Calculated properties

SiGe₃ (#187) by HSE06 hybrid DFT => computed smallest direct gap 0.870 eV
SnGe₂Se₃ (#8), +4.5% shear strain between [001] and [010] by GW (G0W0 from PBE) (remark: doubtful: the step to a band edge, which was taken from another method's bands, may not hold here) => computed smallest direct gap 0.352 eV
β-magnesium pyrophosphate by HSE06@PBE => computed smallest direct gap 7.808 eV
GaInTe₂, nanosheet by PBE0@PBE => computed smallest direct gap 2.751 eV